DFT results

La2 Sn1 Zn5 (Cmcm, orthorhombic)
functional: r²SCAN+rVV10
spin polarisation of the current, negative for the minority spin: 0.0 %
root-mean-square Fermi velocity: 3.50 10⁵ m/s
lowest plasma frequency of any direction: 2.01 eV
resistivity times mean free path: 27.0 10⁻¹⁶ Ω m²
resistivity times mean free path, along the best axis: 18.5 10⁻¹⁶ Ω m²
resistivity times mean free path, along the worst axis: 43.1 10⁻¹⁶ Ω m²